Simulation summary

Q: What does PBEsol ΔSCF on r2SCAN+rVV10 geometries give for a surface Mo atom (bonded to 10 Mo, and to 2 C of the adsorbate; 0.1 Å above the adsorbate-free surface's top heavy atom; one of 4 alike) beside reacted Hf(MeCp)2Me(OMe) (rearranged) on bare Mo(110) (coverage 0.65 per nm²) (remark: its lab check passed, but had no case like this; other products may be lower)?
A: The Mo 3d5/2 binding energy (referenced to the Fermi level, calibrated to one measured line) is 227.69 eV and the molybdenum 3d5/2 core-electron binding energy shift (ΔCEBE) from the same level in the substrate is -0.20 eV.